Computed values

wurtzite AlN alloyed with Mg and Hf at 8.33% and 8.33% of the cation sites, respectively, (0001) film, biaxial strain ε = 0%, one quasi-random cation arrangement in an Al₄₀Mg₄Hf₄N₄₈ cell
functional: r2SCAN meta-GGA
remark: the same calculation in HSE06 missed its lab check
calculated energy gap (counting any defect levels): 3.18 eV

Ba-doped tetragonal (P42/nmc) ZrO₂ with Ba on 6.25% of cation sites and compensating vacancies on 3.12% of O sites, in-plane lattice fixed to the polar phase's (111) plane at 0% biaxial strain, most stable orientation of this phase, one Zr₃₀Ba₂O₆₂ special quasirandom structure
functional: HSE06 on r2SCAN+rVV10 geometries
remark: not checked against measurements; the tetragonal cell is distorted, and is tetragonal only on average
calculated energy gap (counting any defect levels): 5.21 eV